Computed values

| formula | case | functional | remark | result |
|---|---|---|---|---|
| clean TiN(100) surface | bis(acetylacetonato)dicarbonylruthenium adsorbed on a full inhibitor layer of butanethiol (bound by BuSH → C4H9S* + ½ H2; 5.6 per nm²), less one molecule per cell,, lateral cell area: 1.78 nm² | rev-vdW-DF2//r2SCAN+rVV10 | not checked against measurements; its electronic state is in doubt; the reference layer relaxed to a lower form | adsorption energy of the intact molecule, negative when bound -0.49 eV |
| bare Ru(0001) surface | bis(2,4-dimethylpentadienyl)ruthenium adsorbed on a full inhibitor layer of (dimethylamino)trimethylsilane (bound by SiMe3(NMe2) → SiC5H14N* + ½ H2; 1.9 per nm²), lateral cell area: 1.57 nm² | optB88-vdW//r2SCAN+rVV10 | not checked against measurements | adsorption energy of the intact molecule, negative when bound -0.85 eV |
| bare Cu(111) surface | reaction Ru(tmm)(CO)3 → Ru(tmm)(CO)2* + CO* (Ru(tmm)(CO)3 = tricarbonyl(trimethylenemethane)ruthenium) at a full inhibitor layer of isopropanol (bound by iPrOH → C3H7O* + ½ H2; 3.4 per nm²), less one molecule per cell,, 10 Pa gas pressure, 1.48 nm² cell | transition-state theory on r2SCAN+rVV10 | not checked against measurements; from a constrained structure, not a true saddle; the inhibitors move aside, over an unknown barrier; the top may be a constrained point on the way into the layer; with estimated vibrations | Arrhenius activation energy of the reaction from the adsorbed state at 250 °C 0.49 eV; log10 of the prefactor of the reaction from the adsorbed state in s⁻¹ at 250 °C 12.6; log10 k_fwd (k_fwd in s⁻¹, adsorbed reactant) at 250 °C 7.8; log10(k_rev/s⁻¹) at 250 °C 2.1; base-10 logarithm of the per-site forward rate in s⁻¹ at 250 °C, assuming no reverse reaction -2.5 |
| bare amorphous HfO2 | reaction [C6H6N]* + Ru(tmm)(CO)3 → [C6H6N]Ru(tmm)(CO)2* + CO (Ru(tmm)(CO)3 = tricarbonyl(trimethylenemethane)ruthenium) at a full inhibitor layer of aniline (bound by aniline → C6H6N* + H*; 1.7 per nm²), less one molecule per cell,, 1.19 nm² cell | rev-vdW-DF2//r2SCAN+rVV10 | not checked against measurements; one patch of a glass that a learned potential made; the reference layer relaxed to a lower form | final-state energy with products adsorbed, relative to reactants at infinite separation 0.13 eV; ΔE_rxn (separated reactants → separated products) 0.30 eV |
| Si-H/NH-terminated β-Si₃N₄(0001) (6.0 and 6.0 nm⁻², respectively) | reaction N-H* + HfCp(NMe2)3 → N-Hf(C5H5)(NMe2)2* + HNMe2 (HfCp(NMe2)3 = (cyclopentadienyl)tris(dimethylamido)hafnium), 10 Pa gas pressure, 1.50 nm² cell | transition-state theory on rev-vdW-DF2//r2SCAN+rVV10 | this method missed its lab check on sticking probabilities | Arrhenius activation energy of the reaction from the adsorbed state at 250 °C 1.69 eV; log10 k_fwd (k_fwd in s⁻¹, adsorbed reactant) at 250 °C -7.0; log10(k_rev/s⁻¹) at 250 °C 9.4; decadic logarithm of the reaction probability per incident molecule at 250 °C -20.2 |
| bare W(110) | reaction Hf(MeCp)2Me2 → Hf(MeCp)Me2* + MeCp* (Hf(MeCp)2Me2 = dimethylbis(methylcyclopentadienyl)hafnium) at a full inhibitor layer of butanethiol (bound by BuSH → C4H9S* + ½ H2; 6.1 per nm²), 1.48 nm² cell | r2SCAN+rVV10 | not checked against measurements; a structure isn't fully relaxed; a surface atom is drawn up, over an unknown barrier; its electronic state is in doubt; the inhibitors move aside, over an unknown barrier; the top may be a constrained point on the way into the layer | apparent activation energy relative to the separated reactants 9.79 eV |
| amorphous Al₂O₃ film surface with an areal OH density of 7.2/nm² | reaction O-[C3H9Si]* + InCp → O-In* + [C3H9Si]C5H5 (InCp = (cyclopentadienyl)indium) at a full inhibitor layer of (dimethylamino)trimethylsilane (bound by SiMe3(NMe2) + H* → SiC3H9* + C2H7N; 2.7 per nm²), less one molecule per cell,, 10 Pa gas pressure, 1.11 nm² cell | transition-state theory on HSE06-D3(BJ)//r2SCAN+rVV10 | not checked against measurements; one patch of a glass that a learned potential made; the slab has a lower form; with estimated vibrations | log10 k_fwd (k_fwd in s⁻¹, adsorbed reactant) at 250 °C -10.8 |
| OH-terminated wurtzite ZnO(0001) with a bridging hydroxyl density of 5.6 nm⁻² | reaction O-H* + HfCl4 → O-HfCl3* + HCl at a full inhibitor layer of butanethiol (bound by BuSH + OH* → C4H9S* + H2O; 5.5 per nm²), less one molecule per cell,, lateral cell area: 1.44 nm² | r2SCAN+rVV10 | not checked against measurements; other bonds change too; the polar slab has an unscreened field | ΔE_rxn (separated reactants → separated products) 0.02 eV |
| amorphous Si₂N₂O (1.7 NH₂/nm², 3.4 OH/nm², 3.4 NH/nm²) | reaction O-[C3H9Si]* + Hf(NMe2)4 → O-Hf(NMe2)3* + [C3H9Si]NMe2 (Hf(NMe2)4 = tetrakis(dimethylamido)hafnium) at a full inhibitor layer of (dimethylamino)trimethylsilane (bound by SiMe3(NMe2) + H* → SiC3H9* + C2H7N; 2.5 per nm²), less one molecule per cell,, 10 Pa gas pressure, 1.18 nm² cell | transition-state theory on r2SCAN+rVV10 | not checked against measurements; from a constrained structure, not a true saddle; its edge-sharing tetrahedra may be unusually reactive; one patch of a glass that a learned potential made; the slab has a lower form; with estimated vibrations | log10 of the prefactor of the reaction from the adsorbed state in s⁻¹ at 250 °C 8.5; log10 k_fwd (k_fwd in s⁻¹, adsorbed reactant) at 250 °C -15.1 |
| amorphous SiO₂ film surface with an areal OH density of 4.1/nm² | reaction O-H* + Ru(EtCp)2 → O-Ru(EtCp)* + EtCpH (Ru(EtCp)2 = bis(ethylcyclopentadienyl)ruthenium) at a full inhibitor layer of 1,3-dimethylimidazol-2-ylidene (bound by IMe + H* → C5H9N2*; 0.7 per nm²), 10 Pa gas pressure, 1.45 nm² cell | transition-state theory on ωB97M-V//r2SCAN+rVV10 | not checked against measurements; one patch of a glass that a learned potential made; the slab has a lower form; with estimated vibrations | log10(k_des/s⁻¹) of the gaseous product at 250 °C 5.2 |
| theta-TaN(0001), NH-terminated, with NH filling all sites of the next N layer | reaction N-H* + SiMe3(NMe2) → N-SiMe3* + HNMe2 (SiMe3(NMe2) = (dimethylamino)trimethylsilane), lateral cell area: 0.89 nm² | r2SCAN+rVV10 | a structure isn't fully relaxed | net Bader charge of the reacting H atom at the TS 0.43 e; net Bader charge of the reacting Si atom at the TS 2.83 e |
| amorphous MoO3 with 4.1 OH per nm² (a model of molybdenum's native oxide), carrying the product of O-H* + MoO2(acac)2 → O-MoO2(acac)* + Hacac | reaction MoO2(acac)* + H2 → MoHO2* + Hacac, 1.46 nm² cell | r2SCAN+rVV10 | not checked against measurements; from a constrained structure, not a true saddle; one patch of a glass that a learned potential made; the precursor's own reaction is doubtful | transition-state energy relative to the adsorbed state 1.47 eV; apparent activation energy relative to the separated reactants 1.39 eV |